{"formula": "ZrGeSeTe3", "sg": "Cmc21", "xc": "HSE06+D3", "calculated bandgap [eV]": 1.04}
{"formula": "Sr2SeH2", "sg": "C2/m", "xc": "HSE06", "calculated bandgap [eV]": 3.10}
{"formula": "Zn2GeTe4", "sg": "C2", "xc": "Hartree-Fock", "calculated bandgap [eV]": 5.87}
{"formula": "iridium monoboride", "sg": "P4/nmm", "case": "(100) slab, 12.8-Å-thick slab", "xc": "HSE06", "calculated bandgap [eV]": 0.00}